Computed values

Task: estimate the DFT-r2SCAN result for a neutral Pt vacancy (5-fold site) in La2Pt3SnSi4 (P-4m2) (30-atom cell).
Answer: electronic density of states near the Fermi level (within about 0.4 eV) 0.315 states/eV per atom

Task: estimate the r2SCAN+rVV10 result for PtSe₆Sn₂ (P3̄1m, trigonal).
Answer: electron effective mass m* 0.49 m_0

Task: estimate the DFT-r2SCAN result for a neutral Pd vacancy (next to 4 Mg, 6 Pd and 2 Y) in Mg2YPd5 (I4/mmm) (32-atom cell, from the pure elements).
Answer: formation energy 1.70 eV

Task: estimate the mBEEF result for the (010) surface of SSe₂Y₂ (Immm, orthorhombic) (film 11.2 angstroms in thickness) (remark: doubtful: it includes the strain energy of another functional's geometry).
Answer: surface formation energy 0.39 J/m²

Q: What does MEAM (force field) give for TiV₅ (C2/m, monoclinic) (remark: without LO-TO splitting)?
A: The maximum zone-center phonon frequency (no LO-TO splitting) is 357 cm-1.

Q: What does DFT-PBEsol give for CuGa₂LiSe₄ (I4̄2m, tetragonal)?
A: The electron effective mass m* is 0.10 m_0.

Q: What does PET-MAD-S 1.6 (machine-learned potential) give for Au₅Sc (C2/m, monoclinic)?
A: The isotropic shear modulus μ (Hill approximation) is 20.91 GPa, the VRH Young's modulus is 59.06 GPa, the Poisson's ratio (Voigt–Reuss–Hill average) is 0.412, the polycrystalline longitudinal sound velocity is 2.972 km s⁻¹, the aggregate shear-wave velocity VS is 1.148 km s⁻¹ and the elastic-constant Debye temperature TD is 148.0 K.

Task: estimate the TASK result for Ca2Pd3Sb4 (I4/mmm).
Answer: electronic density of states near the Fermi level (within about 0.4 eV) 0.345 states/eV per atom

Q: What does DFT (LDA) give for the (010) surface of AsSY (Pnma, orthorhombic) (film 5.7 angstroms in thickness) (remark: doubtful: it includes the strain energy of another functional's geometry)?
A: The surface formation energy is 1.62 J/m².

Task: estimate the r2SCAN+rVV10 result for the (110) surface of AgCo₅Ti₄ (P4/mmm, tetragonal) (film 4.2 angstroms in thickness) (remark: doubtful: it includes the strain energy of another functional's geometry).
Answer: surface formation energy 2.17 J/m²

Q: What does DFT-HSE06 give for a neutral vacant selenium site (Va_{Se}) (site 3 of 8) in ordered Sn₀.₅Ge₀.₅Se (Cm, monoclinic) (pure-element reservoirs, 48-atom supercell) (remark: doubtful: it includes the strain energy of another functional's geometry)?
A: The formation energy is 2.12 eV.

Q: What does DFT-r2SCAN give for HfO₂ (Pbcn, orthorhombic)?
A: The electron effective mass m* is 1.00 m_0.

Q: What does HISS give for lead incorporated on the aluminum sublattice (Pb_{Al}) in Al₂InN₄Sc (C2/m, monoclinic) (substitution level 1/8)?
A: The calculated largest energy gap near the Fermi level is 2.249 eV, the calculated energy gap between occupied and unoccupied states is 0.854 eV, the M_tot per cell is 1 Bohr magnetons and the largest on-site spin moment is 0.228 Bohr magnetons.

Q: What does BEEF-vdW give for the (100) surface of LaOPZn (P4/nmm, tetragonal) (film 10.0 angstroms in thickness)?
A: The calculated minimum direct band gap is 1.226 eV.
In the lab, bulk LaOPZn (P4/nmm) shows a band gap of 1.5 eV (approximate).

Task: estimate the r2SCAN-L result for O substituting for N in Hf3ZrN (Pm-3m) (1 in 8).
Answer: electronic density of states near the Fermi level (within about 0.4 eV) 0.842 states/eV per atom

Q: What does DFT-r2SCAN give for iridium incorporated on the cobalt sublattice (Ir_{Co}) in AgCoF₄ (Cmmm, orthorhombic) (substitution level 1/4) (remark: not the ground state)?
A: The calculated largest energy gap near the Fermi level is 0.387 eV and the calculated energy gap between occupied and unoccupied states is 0.000 eV.